{"compound": "Ti₂Fe₂O₇", "space_group": "C2/m", "method": "r²SCAN+U", "mass density [g/cm^3]": 3.92, "energy relative to competing phases [meV atom⁻¹]": 91}
{"compound": "Ga₃NiHf₂", "space_group": "Cm", "method": "r2SCAN meta-GGA", "mass density [g/cm^3]": 10.73, "energy relative to competing phases [meV atom⁻¹]": 27, "cohesion energy [eV per atom]": 4.88, "DOS at the Fermi level [per eV per atom]": 0.40}
{"compound": "hexagonal GaInO₃", "space_group": "P6₃/mmc", "method": "r2SCAN meta-GGA", "mass density [g/cm^3]": 6.71, "energy relative to competing phases [meV atom⁻¹]": -2, "cohesion energy [eV per atom]": 4.72}
{"compound": "ordered AgAlTe₀.₅S₁.₅", "space_group": "C2", "method": "r2SCAN meta-GGA", "mass density [g/cm^3]": 4.40, "energy relative to competing phases [meV atom⁻¹]": 50, "cohesion energy [eV per atom]": 3.77}
{"compound": "Ta₃KO₈", "space_group": "P2₁/c", "method": "r2SCAN meta-GGA", "mass density [g/cm^3]": 7.55, "energy relative to competing phases [meV atom⁻¹]": 56, "cohesion energy [eV per atom]": 6.94}
{"compound": "AuGeTe", "space_group": "Pmn21", "method": "DFT-LDA", "mass density [g/cm^3]": 9.13, "energy relative to competing phases [meV atom⁻¹]": 22, "DOS at the Fermi level [per eV per atom]": 0.34}
{"compound": "Zr₃SiO₈", "space_group": "I-42m", "method": "r2SCAN meta-GGA", "mass density [g/cm^3]": 5.53, "energy relative to competing phases [meV atom⁻¹]": 47, "cohesion energy [eV per atom]": 7.24}
{"compound": "SnRb₂O₃", "space_group": "Cmcm", "method": "r²SCAN+rVV10", "mass density [g/cm^3]": 4.98, "energy relative to competing phases [meV atom⁻¹]": -43, "cohesion energy [eV per atom]": 4.10}
{"compound": "MoSc₃O₆", "space_group": "R-3", "method": "r²SCAN+U", "mass density [g/cm^3]": 4.50, "energy relative to competing phases [meV atom⁻¹]": 18}
{"compound": "GaPd₂", "space_group": "Pnma", "method": "r2SCAN meta-GGA", "mass density [g/cm^3]": 10.71, "energy relative to competing phases [meV atom⁻¹]": -35, "cohesion energy [eV per atom]": 4.32, "DOS at the Fermi level [per eV per atom]": 0.40}
{"compound": "CaLaMgTaO6", "space_group": "Pc", "method": "r2SCAN meta-GGA", "mass density [g/cm^3]": 6.47, "energy relative to competing phases [meV atom⁻¹]": -23, "cohesion energy [eV per atom]": 6.67}
{"compound": "FeAg₂SiSe₄", "space_group": "Pmn2₁", "method": "r2SCAN meta-GGA", "mass density [g/cm^3]": 5.30, "energy relative to competing phases [meV atom⁻¹]": 33, "cohesion energy [eV per atom]": 3.48}
{"compound": "OsMn", "space_group": "P-6m2", "method": "r2SCAN meta-GGA", "mass density [g/cm^3]": 14.90, "energy relative to competing phases [meV atom⁻¹]": 115, "cohesion energy [eV per atom]": 5.67, "DOS at the Fermi level [per eV per atom]": 0.75}
{"compound": "CaCdSeS", "space_group": "P3m1", "method": "r²SCAN+rVV10", "mass density [g/cm^3]": 3.93, "energy relative to competing phases [meV atom⁻¹]": 166, "cohesion energy [eV per atom]": 3.77}
{"compound": "SnMg₃", "space_group": "P6₃/mmc", "method": "r2SCAN meta-GGA", "mass density [g/cm^3]": 3.59, "energy relative to competing phases [meV atom⁻¹]": 83, "cohesion energy [eV per atom]": 2.21, "DOS at the Fermi level [per eV per atom]": 0.45}
{"compound": "NbSc₂", "space_group": "C2/m", "method": "r2SCAN meta-GGA", "mass density [g/cm^3]": 4.62, "energy relative to competing phases [meV atom⁻¹]": 80, "cohesion energy [eV per atom]": 4.75, "DOS at the Fermi level [per eV per atom]": 0.85}
{"compound": "Os₇Er₄Ge₆", "space_group": "Im-3m", "method": "r2SCAN meta-GGA", "mass density [g/cm^3]": 14.22, "energy relative to competing phases [meV atom⁻¹]": 15, "DOS at the Fermi level [per eV per atom]": 0.88}
{"compound": "CsAs2Te4", "space_group": "P-1", "method": "r²SCAN+rVV10", "mass density [g/cm^3]": 5.12, "energy relative to competing phases [meV atom⁻¹]": 77, "cohesion energy [eV per atom]": 2.69}
{"compound": "VTiB₄", "space_group": "P6/mmm", "method": "r2SCAN meta-GGA", "mass density [g/cm^3]": 4.84, "energy relative to competing phases [meV atom⁻¹]": 4, "cohesion energy [eV per atom]": 6.63, "DOS at the Fermi level [per eV per atom]": 0.31}
{"compound": "LiRbO", "space_group": "Pnma", "method": "rev-vdW-DF2", "mass density [g/cm^3]": 3.54, "energy relative to competing phases [meV atom⁻¹]": -4}
{"compound": "Tb₄N₃", "space_group": "I4/mmm", "method": "r2SCAN meta-GGA", "mass density [g/cm^3]": 9.35, "energy relative to competing phases [meV atom⁻¹]": 60, "DOS at the Fermi level [per eV per atom]": 0.30}
{"compound": "kappa-Mo₄Hf₉B", "method": "r²SCAN+rVV10", "mass density [g/cm^3]": 12.53, "energy relative to competing phases [meV atom⁻¹]": -5, "cohesion energy [eV per atom]": 6.66, "DOS at the Fermi level [per eV per atom]": 0.57}
{"compound": "Mg₂SrO₃", "space_group": "Immm", "system": "non-spin-polarized", "method": "r2SCAN meta-GGA", "mass density [g/cm^3]": 4.19, "cohesion energy [eV per atom]": 5.20}
{"compound": "Ti₂HfN", "space_group": "C2/m", "method": "r2SCAN meta-GGA", "mass density [g/cm^3]": 7.93, "energy relative to competing phases [meV atom⁻¹]": 80, "cohesion energy [eV per atom]": 6.17, "DOS at the Fermi level [per eV per atom]": 0.53}
{"compound": "Cr₄Mo", "space_group": "I4/m", "method": "r2SCAN meta-GGA", "mass density [g/cm^3]": 7.49, "energy relative to competing phases [meV atom⁻¹]": 97, "cohesion energy [eV per atom]": 3.82, "DOS at the Fermi level [per eV per atom]": 0.22}
{"compound": "Hf₂GeN", "space_group": "P6₃/mmc", "method": "r2SCAN meta-GGA", "mass density [g/cm^3]": 12.13, "energy relative to competing phases [meV atom⁻¹]": 119, "cohesion energy [eV per atom]": 6.53, "DOS at the Fermi level [per eV per atom]": 0.34}
{"compound": "Tl₄SiS₄", "space_group": "Cc", "experiment": "Tl4SiS4 (monoclinic): density = 6.59 g/cm³ (calculated from lattice parameters, X-ray)", "method": "r²SCAN+rVV10", "mass density [g/cm^3]": 6.65, "energy relative to competing phases [meV atom⁻¹]": -28, "cohesion energy [eV per atom]": 3.56}
{"compound": "ScIn2S4", "space_group": "R-3m", "method": "r²SCAN+rVV10", "mass density [g/cm^3]": 3.98, "energy relative to competing phases [meV atom⁻¹]": 133, "cohesion energy [eV per atom]": 4.25, "DOS at the Fermi level [per eV per atom]": 0.48}
{"compound": "RhCa₃N₃", "space_group": "P6₃/m", "method": "r2SCAN meta-GGA", "mass density [g/cm^3]": 3.87, "energy relative to competing phases [meV atom⁻¹]": 53, "cohesion energy [eV per atom]": 4.47, "DOS at the Fermi level [per eV per atom]": 0.53}
{"compound": "Ta₄TiBa₃O₁₅", "space_group": "Pc", "method": "r2SCAN meta-GGA", "mass density [g/cm^3]": 7.50, "energy relative to competing phases [meV atom⁻¹]": 7, "cohesion energy [eV per atom]": 7.01}
{"compound": "K2W2O7", "space_group": "P21/c", "method": "r2SCAN meta-GGA", "mass density [g/cm^3]": 5.78, "energy relative to competing phases [meV atom⁻¹]": -20, "cohesion energy [eV per atom]": 5.81}
{"compound": "HfNb2P", "space_group": "I-4", "method": "r2SCAN meta-GGA", "mass density [g/cm^3]": 9.52, "energy relative to competing phases [meV atom⁻¹]": 93, "DOS at the Fermi level [per eV per atom]": 0.67}